Calculated properties

When MgSnO3 in R32 is calculated with PBE0@PBE, the calculated band gap is 4.68 eV. Measurements on MgSnO3 (phase not stated) find an optical gap of 3.38 eV (film, direct allowed, spray-deposited from 1:1 Mg:Sn solution, annealed at 500 C, Tauc plot).